At the rev-vdW-DF2 on r2SCAN+rVV10 geometries level, the reaction W-O + H2O → W-OH + H-O of one molecule with one W-O bond in amorphous-phase WO3 (attack on W bonded to 6 O, cleaving one typical 1.94 Å bond to O that bridges 2 W at 121°) (remark: barely checked against measurements; a learned potential made the glass; other bonds change too; its cells are open ones, with large voids; probably about 0.2 eV too low, to judge by coupled cluster on molecules; the search is unsure in glasses with a metal; the highest of 2 saddles; includes the molecule's move from another atom, where it may react more easily; a higher saddle may lie on the way) shows an energy barrier relative to the most stable pre-reaction complex at the bond of 1.33 eV.
At the r2SCAN molecular dynamics level, the recoil ejection of F from the surface of clean Al(100) surface after addition of 3.1 F/nm² (outermost F atom with 1 F-Al bond to the surface, recoil along the outward surface normal, 1.27 nm² cell, 0 K) (remark: not checked against measurements) shows an estimated kinetic energy remaining in the outward motion of F once free of the surface, given a recoil of 8.192 eV of 0.21 eV and an estimated kinetic energy remaining in the outward motion of F once free of the surface, given a recoil of 10.12 eV of 2.46 eV.
According to PBEsol on HSE06 geometries, an O vacancy (charge 0; 5.7 Å into the amorphous SiO2 from the interface; nearest its centre are Si at 1.4 Å, Si at 1.4 Å and O at 2.3 Å) in a stack of orthorhombic Hf0.5Zr0.5O2(100) on amorphous SiO2 (remark: atoms' shifts narrowly missed their lab check; one small model of the interface; the alloy is an ordered stand-in) has an average initial-state Si 2p BE shift due to the defect for 2 atoms 1.4 Å from its center of -0.31 eV, an initial-state contribution to the defect-induced O 1s binding-energy shift ΔEB of an individual atom 2.3 Å from the defect center (algebraically lower of 2 distinct shifts at that distance) of -0.07 eV, a change in O 1s binding energy on introducing the defect (initial-state model, single atom, higher in value of 2 kinds of site 2.3 Å from the defect centre) of 0.04 eV, an average initial-state O 1s BE shift due to the defect for 2 atoms 2.5 Å from its center of -0.07 eV, a change in initial-state O 1s binding energy caused by the defect at one atom 2.6 Å from its centre of -0.18 eV and an initial-state contribution to the defect-induced O 1s binding-energy shift ΔEB of an individual atom 2.7 Å from the defect center (algebraically lower of 2 distinct shifts at that distance) of -0.09 eV.
At the LAK on r2SCAN geometries level, an O atom (bonded to 3 In; 3.15 Å from the defect) at an O vacancy holding two H (charge 0; as two H on metals; the missing O was bonded to 1 In and 3 Zn; nearest metals In at 2.0 Å, Zn at 2.1 Å, Zn at 2.1 Å, Zn at 2.3 Å and In at 3.3 Å) in amorphous ternary oxide containing indium and zinc in a mole ratio of 1 to 3 (remark: such values missed their lab check; a learned potential made the glass) shows a nuclear quadrupole coupling constant C_Q of ¹⁷O of 4.23 MHz.
At the LAK on r2SCAN geometries level, an O atom (bonded to 2 Ga and 2 Zn; 3.02 Å from the defect) at an O vacancy (charge +2; the missing O was bonded to 4 Zn; nearest metals Zn at 2.3 Å, Zn at 2.5 Å, Zn at 2.7 Å, Zn at 2.7 Å and Ga at 3.3 Å) in amorphous Ga-Zn oxide (Ga:Zn = 1:1) (remark: such values missed their lab check; a learned potential made the glass) shows a nuclear quadrupole coupling constant C_Q of ¹⁷O of 2.47 MHz.
According to r2SCAN+rVV10, the ligand transfer F* + BCl3 → Cl* + BFCl2, which hands Cl to a top Al atom (originally bonded to 2 O and 2 F) on fluorinated α-phase Al2O3(0001) with 10.2 F per square nanometre (1.37 nm^2 surface supercell) (remark: the starting site has a lower form) has a length of the Cl–Al bond formed in the reaction, in the product geometry of 2.06 Å.
At the PBE0-D3(BJ) on r2SCAN+rVV10 geometries level, the reaction B-N + CH3OH → B-OCH3 + H-N of one molecule with one B-N bond in amorphous SiBCN with 8 at.% H (Si28B24N54C8H10 model) (averaged over 3 representative bonds) (remark: barely checked against measurements; the glass is a bond-switching model; this glass's gap and easiest reactions may be those of defects; probably about 0.2 eV too low, to judge by coupled cluster on molecules; many such bonds gave no path; at some sites the attacked bond doesn't fully break; at some sites the H passes by way of another atom) shows a saddle-point energy (isolated molecule + pristine glass taken as zero) of 1.32 eV and an energy barrier relative to the most stable pre-reaction complex at the bond of 2.04 eV.
According to r2SCAN ΔSCF, an In atom (with a share of the trapped electrons; neighbours O at 2.10, 2.10, 2.29, 2.42 and 2.51 Å; nearest metal In at 2.88 Å; 3.04 Å from the defect) at interstitial H (charge -1; as a hydroxyl; nearest metals Ga at 2.5 Å, In at 2.6 Å, In at 2.7 Å, In at 3.0 Å and In at 3.2 Å) in amorphous InGaZnO_x (In/Ga/Zn molar ratio 2/3/1) (remark: not checked against measurements; a learned potential made the glass; it may ionize in a larger cell; metals trap two of the electrons, and in HSE06 such forms are almost never as stable as charge +1; without the cell's charged background, about 0.2 eV higher per unit of positive charge) has a ΔBE(In 3d) relative to the In mean in the defect-free film of -0.60 eV.